DFT results

compound; space group; functional; result
HfS2O8; Pnma; HSE06 hybrid DFT; calculated band gap 6.23 eV
AlLaCaO4; Cmcm; r2SCAN meta-GGA; "shear modulus 97 GPa; Young's modulus 244 GPa"